| Formula | Symmetry | System | Method | Remark | Result |
|---|---|---|---|---|---|
| TiTaNb2W4 | C2/m | - | PET-OMat-S (machine-learned potential) | - | formation energy per atom 0.0 eV/atom |
| Ti2W7 | P-3m1, no. 164 | - | DFT-r2SCAN | - | DOS within ~0.2 eV of E_F 0.726 states/eV per atom |
| Co3Au3Sn2 | P-4m2, no. 115 | - | HISS | - | DOS within ~0.2 eV of E_F 0.247 states/eV per atom; spin polarization near the Fermi level -12.13 %; max. atomic spin moment m_s 1.951 μB |
| Co7Al | Fm-3m, no. 225 | -0.8% biaxial strain parallel to (001) | DFT-r2SCAN | - | atomic volume 11 A^3/atom |
| Ti3Pt3GeSi2 | Imm2, no. 44 | - | DFT (LDA) | doubtful | m_e* 0.53 mₑ |
| MoVTe4 | P-3m1, no. 164 | +2% (0001) biaxial strain, out-of-plane dimension fixed | r2SCAN+rVV10 | - | ⟨d_NN⟩ 2.735 Å; shortest Mo–neighbor distance in the first coordination shell 2.746 Å; maximum distance from Mo to its first-shell neighbors 2.747 Å |
| Sn2ZrS4Te2 | P-3m1, no. 164 | pressurized to 8 GPa | rev-vdW-DF2 | - | DOS within ~0.2 eV of E_F 0.413 states/eV per atom |
| MnZnSc4Se8 | F-43m | - | B3LYP | - | max. atomic spin moment m_s 4.401 μB |
| MgPb3Sn2S6 | P3m1, no. 156 | -1% biaxial strain parallel to (0001) | SevenNet-0 (machine-learned potential) | - | E_strain 0.951 meV/atom; mean in-plane stress (negative in compression) -0.612 GPa |
| BaIrPtO6 | P312, no. 149 | +0.5% biaxial strain parallel to (0001) | M06-SX | - | max. atomic spin moment m_s 1.607 μB |
| Ta4Re | I4/m, no. 87 | - | PET-OMat-S (machine-learned potential) | - | bulk modulus K 215 GPa |
| CuAs2O6 | P-1, no. 2 | lattice parameters set to CuV2O6 values | LC-ωPBE | - | magnetic moment per atom 0.1 μ_B/atom |
| HfCrIr6 | P4/mmm, no. 123 | - | DFT-PBEsol | - | formation energy per atom -0.5 eV/atom |
| Hf2V2SiGe | Cmcm | - | DFT-r2SCAN | - | calculated bandgap 0.0 eV |
| CsMoTeO6 | P312, no. 149 | - | DFT (LDA) | - | DOS within ~0.2 eV of E_F 0.199 states/eV per atom |
| WPd8 | I4/mmm, no. 139 | lattice parameters set to WRu8 values | DFT-r2SCAN | - | ⟨d_NN⟩ 2.651 Å; mean bond length between the Pd site and its 12 nearest neighbours 2.698 Å |